Rb2LiInBr6 (Fm-3m)
functional: r2SCAN+rVV10 shifted to the HSE06 gap
direct optical absorption onset E_onset at 10 μm⁻¹: 4.11 eV
α at 589 nm (direct transitions only): 0.00 per μm
ideal solar cell efficiency η (thickness L = 0.5 μm, direct absorption): 1.7 %